Relaxed structures from a DFT study of randomly placed Ga atoms on Cu sites in Cu (Fm-3m); 2.9 per 100 lattice sites

They can include metastable forms, forms that only their symmetry keeps from distorting, and reference structures, such as a clean host or a free molecule. Many lattices were held, and may come from another functional. Learned potentials proposed many of the starting structures, and made any amorphous part.

A periodic cell (202 Cu and 6 Ga atoms), relaxed in PBEsol with the lattice free:
208
Lattice="3.5699 -8.8982 8.9262 3.5717 -7.1271 -10.7208 12.5215 5.3521 0.0024" pbc="T T T"
Cu 5.353 -7.107 -8.916
Cu 7.156 -5.293 -8.894
Cu 10.729 -5.333 -8.915
Cu 8.951 -3.542 -8.921
Cu 12.509 -3.536 -8.924
Cu 16.098 -3.542 -8.925
Cu 14.31 -1.76 -8.922
Cu 5.34 -8.913 -7.121
Cu 8.954 -8.913 -7.122
Cu 3.574 -7.125 -7.142
Cu 7.153 -7.113 -7.118
Cu 10.727 -7.126 -7.136
Cu 5.363 -5.336 -7.141
Cu 8.948 -5.337 -7.138
Cu 12.502 -5.339 -7.125
Cu 16.098 -5.348 -7.124
Cu 10.731 -3.552 -7.139
Cu 7.158 -3.546 -7.136
Cu 14.304 -3.546 -7.127
Cu 12.513 -1.773 -7.143
Cu 14.301 0.01 -7.148
Cu 5.354 -10.698 -5.352
Cu 8.936 -10.692 -5.359
Cu 7.149 -8.913 -5.351
Cu 10.726 -8.908 -5.352
Cu 5.364 -7.125 -5.358
Cu 8.943 -7.124 -5.354
Cu 12.51 -7.125 -5.352
Cu 16.085 -7.125 -5.353
Cu 3.583 -5.35 -5.382
Cu 7.157 -5.339 -5.362
Cu 10.726 -5.34 -5.355
Cu 5.372 -3.561 -5.372
Cu 8.945 -3.559 -5.362
Cu 12.51 -3.558 -5.357
Cu 16.09 -3.56 -5.352
Cu 7.164 -1.775 -5.369
Cu 10.725 -1.777 -5.363
Cu 14.3 -1.784 -5.366
Cu 12.495 0.006 -5.376
Cu 14.301 -5.342 -5.347
Cu 8.928 -12.455 -3.582
Cu 7.145 -10.687 -3.576
Cu 10.72 -10.68 -3.575
Cu 14.303 -10.662 -3.577
Cu 5.362 -8.909 -3.576
Cu 8.936 -8.907 -3.575
Cu 12.51 -8.901 -3.571
Cu 16.091 -8.893 -3.573
Cu 3.585 -7.14 -3.578
Cu 7.154 -7.128 -3.58
Cu 10.723 -7.123 -3.572
Cu 14.298 -7.121 -3.571
Cu 17.876 -7.115 -3.572
Cu 5.379 -5.348 -3.583
Cu 8.937 -5.344 -3.578
Cu 12.511 -5.339 -3.573
Cu 16.089 -5.338 -3.57
Cu 3.591 -3.583 -3.618
Cu 7.159 -3.564 -3.584
Cu 10.72 -3.565 -3.577
Cu 14.3 -3.565 -3.573
Cu 5.389 -1.781 -3.606
Cu 8.942 -1.782 -3.581
Cu 12.494 -1.792 -3.576
Cu 7.165 -0.004 -3.595
Cu 10.717 0.002 -3.579
Ga 14.293 0.007 -3.576
Cu 12.49 1.802 -3.581
Ga 3.572 -1.843 -1.859
Cu 7.139 -16.014 -1.788
Cu 8.906 -14.204 -1.788
Cu 7.136 -12.453 -1.787
Cu 10.722 -12.44 -1.786
Cu 14.311 -12.426 -1.778
Cu 5.357 -10.682 -1.79
Cu 8.932 -10.681 -1.788
Cu 12.512 -10.671 -1.786
Cu 16.095 -10.661 -1.787
Cu 7.149 -8.905 -1.792
Cu 10.721 -8.902 -1.789
Cu 14.3 -8.893 -1.787
Cu 17.881 -8.886 -1.784
Cu 5.37 -7.129 -1.793
Cu 8.938 -7.125 -1.792
Cu 12.51 -7.117 -1.79
Cu 16.09 -7.113 -1.788
Cu 3.587 -5.363 -1.786
Cu 7.159 -5.351 -1.794
Cu 10.72 -5.342 -1.791
Cu 14.3 -5.337 -1.791
Cu 1.757 -3.57 -1.782
Cu 5.387 -3.584 -1.794
Cu 8.934 -3.566 -1.793
Cu 12.508 -3.563 -1.789
Cu 16.094 -3.554 -1.789
Cu 7.162 -1.788 -1.795
Cu 10.718 -1.792 -1.792
Cu 14.299 -1.793 -1.781
Cu 5.367 -0.003 -1.805
Cu 8.954 -0.011 -1.791
Cu 12.488 -0.006 -1.778
Cu 10.734 1.793 -1.792
Cu 12.508 3.581 -1.787
Cu 7.141 -14.232 0.005
Cu 8.928 -12.445 0.004
Cu 7.143 -10.675 -0.001
Cu 10.723 -10.673 0.001
Cu 14.302 -10.66 0
Cu 5.361 -8.9 -0.007
Cu 8.937 -8.9 -0.004
Cu 12.509 -8.891 -0.007
Cu 16.088 -8.887 -0.002
Cu 3.574 -7.127 -0.009
Cu 7.154 -7.126 -0.006
Cu 10.724 -7.115 -0.006
Cu 14.299 -7.11 -0.008
Cu 17.875 -7.105 0
Cu 5.372 -5.354 -0.002
Cu 8.937 -5.342 -0.004
Cu 12.509 -5.334 -0.008
Cu 16.089 -5.328 -0.007
Cu 3.572 -3.605 -0.002
Cu 7.152 -3.566 -0.002
Cu 10.718 -3.562 -0.003
Cu 14.301 -3.556 -0.007
Cu 1.78 -1.773 0.002
Cu 5.369 -1.785 0.001
Cu 8.935 -1.788 0
Cu 12.505 -1.787 -0.004
Cu 7.161 -0.011 0.013
Cu 10.717 -0.016 -0.008
Cu 14.295 -0.008 0.001
Ga 3.578 0.132 0.002
Cu 5.39 1.826 0.019
Cu 8.943 1.791 0.004
Cu 12.521 1.786 -0.009
Cu 10.733 3.592 -0.004
Cu 7.141 -12.454 1.782
Cu 5.351 -10.674 1.774
Cu 8.937 -10.673 1.781
Cu 12.517 -10.669 1.779
Cu 7.149 -8.897 1.78
Cu 10.729 -8.892 1.778
Cu 14.296 -8.887 1.776
Cu 5.361 -7.121 1.778
Cu 8.942 -7.116 1.779
Cu 12.513 -7.107 1.775
Cu 16.082 -7.106 1.774
Cu 3.569 -5.362 1.786
Cu 7.156 -5.345 1.784
Cu 10.727 -5.331 1.779
Cu 14.298 -5.326 1.772
Cu 1.769 -3.588 1.788
Cu 5.378 -3.586 1.786
Cu 8.934 -3.561 1.786
Cu 12.511 -3.553 1.779
Cu 16.09 -3.545 1.775
Cu 7.154 -1.787 1.792
Cu 10.721 -1.789 1.787
Cu 14.301 -1.779 1.779
Cu 5.382 0.012 1.807
Cu 8.924 -0.012 1.795
Cu 12.517 -0.019 1.789
Ga 10.732 1.786 1.796
Ga 3.574 -1.841 1.856
Cu 7.144 -10.677 3.549
Cu 17.865 -7.096 3.546
Cu 5.352 -8.893 3.555
Cu 8.943 -8.892 3.555
Cu 12.518 -8.89 3.559
Cu 3.568 -7.12 3.567
Cu 7.148 -7.112 3.558
Cu 10.734 -7.106 3.554
Cu 14.298 -7.103 3.557
Cu 5.363 -5.345 3.57
Cu 8.943 -5.332 3.565
Cu 12.518 -5.321 3.559
Cu 16.078 -5.321 3.553
Cu 3.57 -3.6 3.606
Cu 7.151 -3.562 3.572
Cu 10.727 -3.55 3.567
Cu 14.302 -3.543 3.561
Cu 8.936 -1.78 3.579
Cu 12.514 -1.777 3.574
Cu 10.723 -0.012 3.593
Cu 14.297 -0.002 3.577
Cu 5.33 -10.67 5.324
Cu 7.147 -8.882 5.32
Cu 5.356 -7.114 5.346
Cu 8.932 -7.109 5.33
Cu 12.532 -7.103 5.336
Cu 7.153 -5.326 5.343
Cu 10.735 -5.312 5.338
Cu 14.301 -5.315 5.347
Cu 16.087 -3.539 5.348
Cu 3.569 -5.35 5.364
Cu 8.939 -3.551 5.354
Cu 12.518 -3.543 5.353
Cu 10.726 -1.775 5.364
Cu 14.304 -1.767 5.358
Cu 5.347 -8.88 7.126
Cu 3.57 -7.111 7.141
Cu 7.145 -7.066 7.108
Ga 10.732 -7.103 7.131
Cu 8.935 -5.306 7.137
Cu 12.534 -5.306 7.14
Cu 14.309 -3.532 7.142

A periodic cell (202 Cu and 6 Ga atoms), relaxed in PBEsol with the lattice free:
208
Lattice="3.5567 -7.1449 -10.7215 -10.7084 3.5664 -7.1563 7.1396 10.7218 -3.568" pbc="T T T"
Cu -3.577 1.782 -19.651
Cu -1.8 3.57 -19.65
Cu -0.022 5.36 -19.648
Cu -5.371 -1.791 -17.868
Cu -3.585 -0.005 -17.863
Cu -1.803 1.78 -17.864
Cu -3.583 3.567 -17.872
Cu -0.02 3.567 -17.864
Cu -1.804 5.355 -17.87
Cu 1.766 5.358 -17.86
Cu 5.349 5.36 -17.851
Cu -0.022 7.142 -17.872
Cu -5.376 -3.578 -16.077
Cu -7.156 -1.793 -16.09
Cu -3.59 -1.791 -16.075
Cu -5.372 -0.005 -16.088
Cu -1.805 -0.004 -16.074
Cu 1.778 -0.006 -16.066
Cu -3.586 1.783 -16.087
Cu -0.016 1.785 -16.079
Cu 3.57 1.782 -16.075
Cu -1.803 3.567 -16.09
Cu 1.777 3.57 -16.084
Cu 5.351 3.57 -16.078
Cu -3.586 5.352 -16.094
Cu -0.018 5.352 -16.091
Cu 3.566 5.355 -16.087
Cu -1.806 7.139 -16.094
Cu 1.772 7.141 -16.099
Cu -0.02 8.93 -16.098
Cu -3.582 -3.577 -14.297
Cu -0.006 -3.57 -14.287
Cu -5.374 -1.791 -14.304
Cu -1.793 -1.784 -14.294
Cu 1.779 -1.783 -14.285
Cu -7.158 -0.005 -14.313
Cu -3.585 0 -14.308
Cu -0.006 0.004 -14.298
Cu 3.569 0 -14.289
Cu -5.371 1.785 -14.312
Cu -1.795 1.788 -14.306
Cu 1.783 1.788 -14.304
Cu 5.352 1.784 -14.29
Cu -3.586 3.57 -14.312
Cu -0.008 3.57 -14.309
Cu 3.571 3.571 -14.302
Cu 7.13 3.573 -14.29
Cu 10.692 3.577 -14.282
Cu -1.802 5.347 -14.314
Cu 1.78 5.345 -14.316
Cu 5.353 5.357 -14.299
Cu -3.587 7.137 -14.313
Cu -0.026 7.136 -14.326
Cu 3.58 7.137 -14.316
Cu -1.802 8.932 -14.321
Cu 1.766 8.929 -14.33
Cu -0.007 -5.364 -12.504
Cu -1.784 -3.574 -12.518
Cu 1.775 -3.571 -12.502
Cu -3.574 -1.796 -12.533
Cu -0.003 -1.782 -12.512
Cu 3.562 -1.78 -12.5
Cu -5.378 0.001 -12.54
Cu -1.779 0.007 -12.527
Cu 1.779 0.007 -12.513
Cu 5.348 0 -12.502
Cu -7.152 1.785 -12.531
Cu -3.581 1.799 -12.534
Cu 0.001 1.793 -12.521
Cu 3.567 1.786 -12.512
Cu 7.129 1.788 -12.501
Cu -5.371 3.571 -12.529
Cu -1.793 3.568 -12.53
Cu 1.787 3.565 -12.521
Cu 5.351 3.571 -12.509
Cu 8.907 3.576 -12.501
Cu -0.014 5.342 -12.523
Cu 3.579 5.348 -12.513
Cu -3.585 5.35 -12.526
Cu 7.129 5.359 -12.506
Cu -5.361 7.139 -12.521
Cu -1.804 7.127 -12.543
Ga 1.778 7.146 -12.518
Cu 5.36 7.143 -12.51
Cu -3.596 8.931 -12.536
Cu -0.009 8.944 -12.54
Cu -1.799 10.75 -12.543
Ga -1.796 8.978 -10.778
Cu 1.773 -5.361 -10.719
Cu -0.004 -3.578 -10.728
Cu 3.556 -3.571 -10.719
Cu -1.773 -1.795 -10.733
Cu 1.775 -1.785 -10.724
Cu 5.343 -1.786 -10.717
Cu -7.158 0.002 -10.748
Ga -3.574 0.003 -10.732
Cu 0.004 0.006 -10.729
Cu 3.56 0.001 -10.725
Cu -8.934 1.791 -10.744
Cu -5.378 1.802 -10.747
Cu -1.774 1.807 -10.737
Cu 1.785 1.789 -10.728
Cu 5.346 1.786 -10.724
Cu -7.151 3.574 -10.733
Cu -3.582 3.58 -10.738
Cu 0.006 3.571 -10.732
Cu 3.571 3.57 -10.725
Cu 7.126 3.574 -10.719
Cu -1.791 5.331 -10.742
Cu 1.789 5.345 -10.719
Cu -5.368 5.355 -10.734
Cu 5.351 5.358 -10.72
Cu 8.908 5.362 -10.719
Cu -3.586 7.128 -10.733
Cu -0.014 7.133 -10.718
Cu 3.582 7.142 -10.708
Cu 7.132 7.146 -10.72
Cu -5.36 8.926 -10.722
Cu 1.785 8.936 -10.705
Cu -3.594 10.731 -10.721
Cu -0.005 10.727 -10.714
Cu -1.799 12.513 -10.715
Cu -7.16 1.789 -8.955
Cu 1.771 -3.575 -8.939
Cu -3.558 -1.793 -8.934
Cu -0.004 -1.79 -8.942
Cu 3.556 -1.787 -8.941
Cu -5.372 -0.004 -8.949
Cu -1.77 0.006 -8.934
Cu 1.779 0.001 -8.942
Cu 5.34 -0.001 -8.94
Cu -3.564 1.806 -8.946
Cu 0.004 1.794 -8.945
Cu 3.568 1.785 -8.943
Cu -8.929 3.569 -8.938
Cu -5.371 3.582 -8.948
Cu -1.784 3.571 -8.936
Cu 1.795 3.569 -8.937
Cu 5.347 3.572 -8.938
Cu -3.595 5.337 -8.934
Cu 0.022 5.338 -8.933
Cu -7.143 5.356 -8.931
Cu 3.571 5.357 -8.934
Cu 7.126 5.364 -8.935
Cu -5.365 7.137 -8.932
Ga -1.792 7.079 -8.873
Cu 1.792 7.142 -8.923
Cu 5.351 7.149 -8.93
Cu -3.58 8.928 -8.924
Cu -0.001 8.932 -8.917
Cu 3.57 8.929 -8.925
Cu -1.795 10.733 -8.914
Cu 1.787 10.71 -8.908
Cu -0.011 12.507 -8.911
Cu -1.783 -1.792 -7.151
Cu 1.775 -1.787 -7.158
Cu 0 -0.01 -7.161
Cu 3.559 0 -7.159
Cu -1.788 1.793 -7.156
Cu 1.796 1.789 -7.161
Cu 5.341 1.785 -7.156
Cu 5.346 5.363 -7.153
Cu 7.128 7.155 -7.151
Cu -3.557 -0.011 -7.144
Ga -5.354 1.79 -7.148
Cu -7.159 3.579 -7.142
Cu -3.566 3.587 -7.137
Cu 0.011 3.584 -7.15
Cu 3.573 3.574 -7.15
Cu -1.78 5.33 -7.109
Cu -5.366 5.357 -7.137
Cu 1.8 5.355 -7.14
Cu -3.591 7.134 -7.121
Cu 0.024 7.137 -7.121
Cu 3.572 7.145 -7.142
Cu -1.786 8.932 -7.118
Cu 1.792 8.928 -7.133
Cu 5.35 8.934 -7.14
Cu 0.002 10.714 -7.137
Cu 3.575 10.715 -7.135
Cu 1.771 -3.568 -5.372
Cu -0.007 -1.79 -5.366
Cu -1.793 -0.013 -5.357
Cu 1.791 -0.006 -5.366
Ga 0.003 1.79 -5.354
Cu 3.57 1.788 -5.364
Cu 1.806 3.585 -5.351
Cu 3.58 5.362 -5.354
Cu 5.349 7.153 -5.358
Cu 3.573 8.931 -5.351
Cu 7.13 8.94 -5.354
Cu -3.561 1.786 -5.341
Cu -5.357 3.581 -5.34
Cu -1.79 3.579 -5.339
Cu -3.573 5.359 -5.345
Cu 0.015 5.361 -5.343
Cu 1.801 7.14 -5.347
Cu 5.353 10.717 -5.347
Cu -0.003 -0.01 -3.559
Cu 1.794 1.791 -3.555
Cu 3.573 3.575 -3.565
Cu 1.798 5.361 -3.559
Cu 3.578 7.147 -3.562
Cu 5.35 8.937 -3.563
Cu -1.79 1.783 -3.548
Cu 0.008 3.587 -3.549
Cu 0.002 1.786 -1.771
Cu 1.791 3.576 -1.774

A periodic cell (202 Cu and 6 Ga atoms), relaxed in PBEsol with the lattice free:
208
Lattice="-0.0056 7.1173 10.6961 -0.0019 -10.6631 7.1222 14.3715 -0.0017 -0.0063" pbc="T T T"
Ga 3.655 -1.775 1.716
Cu 7.197 -1.776 1.775
Cu 10.753 -1.778 1.762
Cu 14.361 -1.78 1.75
Cu 1.791 0.01 1.773
Cu 5.419 0.021 1.777
Cu 8.976 0.005 1.777
Cu 12.563 0.01 1.764
Cu 1.806 -5.332 3.566
Cu 5.402 -5.331 3.559
Cu 8.972 -5.336 3.558
Cu 12.558 -5.327 3.571
Cu 3.609 -3.564 3.569
Cu 7.19 -3.558 3.562
Cu 10.75 -3.567 3.561
Cu 14.364 -3.589 3.564
Ga 1.752 -1.778 3.627
Cu 5.419 -1.777 3.574
Cu 8.969 -1.776 3.564
Ga 12.555 -1.782 3.563
Cu 3.604 0.012 3.573
Cu 7.193 0.006 3.566
Cu 10.754 0.015 3.563
Cu 14.358 0.033 3.565
Cu 1.797 1.781 3.566
Cu 5.4 1.778 3.569
Cu 8.978 1.784 3.567
Cu 12.558 1.786 3.565
Cu 5.4 -7.105 5.342
Cu 8.975 -7.11 5.341
Cu 12.56 -7.108 5.349
Cu 7.189 -5.334 5.345
Cu 10.762 -5.333 5.347
Cu 5.399 -3.556 5.347
Cu 8.971 -3.556 5.349
Cu 7.19 -1.776 5.349
Cu 5.397 0.003 5.347
Cu 8.976 0.005 5.349
Cu 7.189 1.78 5.348
Cu 8.978 3.56 5.346
Cu 12.562 3.559 5.349
Cu 1.801 -7.091 5.362
Cu 3.604 -5.332 5.352
Cu 14.364 -5.336 5.355
Cu 1.798 -3.573 5.375
Cu 12.56 -3.567 5.364
Cu 3.611 -1.776 5.372
Cu 10.753 -1.777 5.363
Cu 14.347 -1.778 5.394
Cu 1.792 0.025 5.371
Cu 12.561 0.017 5.365
Cu 3.599 1.779 5.354
Cu 10.769 1.783 5.35
Cu 14.36 1.785 5.356
Cu 1.795 3.543 5.366
Cu 5.396 3.554 5.351
Cu 7.194 -10.657 7.113
Cu 10.766 -10.663 7.115
Cu 1.797 -8.885 7.123
Cu 5.405 -8.881 7.116
Cu 8.977 -8.883 7.118
Cu 12.557 -8.886 7.115
Cu 3.605 -7.112 7.127
Cu 7.189 -7.109 7.125
Cu 10.764 -7.11 7.122
Cu 14.361 -7.112 7.121
Cu 1.801 -5.338 7.132
Cu 5.401 -5.334 7.128
Cu 8.973 -5.335 7.128
Cu 12.556 -5.339 7.127
Cu 3.604 -3.557 7.131
Cu 7.184 -3.557 7.127
Cu 10.762 -3.56 7.128
Cu 14.363 -3.562 7.132
Cu 1.799 -1.772 7.141
Cu 5.4 -1.775 7.127
Cu 8.971 -1.778 7.13
Cu 12.553 -1.776 7.143
Cu 3.6 0.006 7.128
Cu 7.186 0.003 7.124
Cu 10.763 0.006 7.129
Cu 14.362 0.01 7.133
Cu 1.796 1.787 7.138
Cu 5.398 1.78 7.127
Cu 8.976 1.784 7.126
Cu 12.558 1.788 7.134
Cu 3.6 3.558 7.133
Cu 7.188 3.56 7.124
Cu 10.767 3.563 7.127
Cu 14.36 3.561 7.131
Cu 3.599 -8.882 8.902
Cu 7.193 -8.879 8.906
Cu 10.766 -8.883 8.901
Cu 14.361 -8.886 8.893
Cu 1.796 -7.127 8.892
Cu 5.397 -7.114 8.906
Cu 8.977 -7.106 8.908
Cu 12.56 -7.114 8.899
Cu 3.611 -5.339 8.897
Cu 7.183 -5.335 8.909
Cu 10.766 -5.336 8.905
Cu 14.352 -5.34 8.89
Cu 5.394 -3.554 8.907
Cu 8.97 -3.56 8.906
Cu 12.56 -3.561 8.9
Cu 1.8 -3.546 8.894
Cu 3.601 -1.773 8.903
Cu 7.184 -1.777 8.907
Cu 10.76 -1.778 8.904
Cu 14.365 -1.776 8.897
Cu 1.8 0.007 8.902
Cu 5.396 0.004 8.903
Cu 8.971 0.004 8.902
Cu 12.56 0.007 8.895
Cu 3.6 1.78 8.901
Cu 7.188 1.779 8.9
Cu 10.762 1.786 8.903
Cu 14.364 1.787 8.9
Cu 1.796 3.562 8.903
Cu 5.4 3.555 8.899
Cu 8.974 3.561 8.901
Cu 12.56 3.565 8.906
Cu 3.603 5.339 8.897
Cu 7.194 5.34 8.895
Cu 10.763 5.34 8.907
Cu 14.359 5.336 8.904
Cu 3.609 -7.123 10.689
Cu 7.185 -7.106 10.69
Cu 10.769 -7.107 10.687
Cu 14.35 -7.126 10.683
Ga 1.793 -5.337 10.684
Cu 5.398 -5.332 10.688
Cu 8.975 -5.33 10.687
Cu 12.559 -5.336 10.681
Cu 7.181 -3.553 10.688
Cu 10.768 -3.556 10.682
Cu 3.608 -3.541 10.687
Cu 14.354 -3.544 10.676
Cu 1.798 -1.765 10.676
Cu 5.395 -1.768 10.686
Cu 8.972 -1.777 10.685
Cu 12.56 -1.785 10.663
Cu 0.005 0.008 10.666
Cu 3.597 0.01 10.679
Cu 7.185 0.004 10.683
Cu 10.754 0.005 10.669
Cu 1.797 1.787 10.675
Cu 5.399 1.78 10.678
Cu 8.971 1.782 10.68
Cu 12.561 1.794 10.664
Cu 3.601 3.544 10.665
Cu -0.005 3.562 10.683
Cu 7.189 3.556 10.679
Cu 10.76 3.561 10.683
Cu 1.788 5.338 10.664
Cu 5.428 5.34 10.656
Cu 8.968 5.34 10.684
Cu 12.557 5.335 10.68
Cu 14.363 -1.784 12.449
Cu 3.607 -5.331 12.484
Cu 7.183 -5.326 12.468
Cu 10.77 -5.326 12.465
Cu 14.35 -5.331 12.477
Cu 1.796 -3.552 12.471
Cu 8.973 -3.552 12.466
Cu 12.563 -3.558 12.463
Cu 5.391 -3.548 12.469
Cu 3.605 -1.764 12.457
Cu 7.182 -1.772 12.466
Cu 10.758 -1.786 12.465
Cu 1.801 0.025 12.453
Cu 5.393 0.012 12.465
Cu 8.967 0.002 12.465
Ga 12.568 0.01 12.462
Cu 0.005 1.798 12.463
Cu 3.597 1.782 12.463
Cu 7.187 1.78 12.465
Cu 10.752 1.793 12.464
Cu 5.413 3.543 12.467
Cu 1.793 3.557 12.465
Cu 8.966 3.56 12.467
Cu 12.56 3.554 12.456
Cu 8.978 -5.323 14.243
Cu 7.184 -3.544 14.246
Cu 5.398 -1.764 14.248
Cu 8.973 -1.772 14.248
Cu 1.792 -5.333 14.261
Cu 5.397 -5.326 14.251
Cu 12.556 -5.326 14.251
Cu 3.605 -3.553 14.252
Cu 14.349 -3.561 14.251
Cu 10.768 -3.549 14.25
Ga 1.789 -1.759 14.259
Cu 12.556 -1.779 14.264
Cu 3.607 0.026 14.254
Cu 7.183 0.007 14.25
Cu 10.751 0.006 14.263
Cu 14.363 0.028 14.268
Cu 1.791 -3.554 16.041
Cu 12.558 -3.55 16.035
Cu 5.398 -3.539 16.025
Cu 8.973 -3.543 16.029
Cu 3.606 -1.76 16.041
Cu 7.186 -1.763 16.028
Cu 10.762 -1.77 16.033
Cu 14.347 -1.766 16.046
Cu 3.598 -3.527 17.794
Cu 14.359 -3.547 17.808
